First-principles data

Calculations on Tm6Ni2Sn (space group Immm, orthorhombic) with r²SCAN, from the optical spectrum yield a ħω_p (Drude) of 1.59 eV.
With r²SCAN+rVV10, we obtain for Mg2Zr5O12 (space group P-1, triclinic) a modulus of elasticity in shear of 78 GPa and a modulus of elasticity of 204 GPa.